compound; case; method; remark; O K-edge onset energy relative to that of the same atom in the defect-free cell [eV]; defect-induced shift of the same atom's O K-edge absorption centroid [eV]
a-InGaZnO₄ model prepared by cooling at 3 K/ps; "O atom (of a hydroxyl; neighbours Zn at 2.05 Å (which has 5 O), Zn at 2.08 Å (5 O), In at 2.34 Å (5 O); H at 0.973 Å; 0.97 Å from the defect) at interstitial H (charge +1; as a hydroxyl; nearest metals Zn at 2.5 Å, Zn at 2.6 Å, In at 2.7 Å, Zn at 2.9 Å and Zn at 3.0 Å)"; LAK with a full core hole on r2SCAN geometries; "such values missed their lab check; a learned potential made the glass"; 1.70; 0.63